Calculated properties

Calculations on Ni diffusion in bulk hcp Ru with RPBE (remark: the same calculation in r2SCAN missed its lab check) yield an energy difference between substitutional Ni and the most stable state of Ni there of 0.00 eV and a relative energy of the substitutional Ni–vacancy pair on Ru sites, referenced to the most stable Ni state there of 2.56 eV.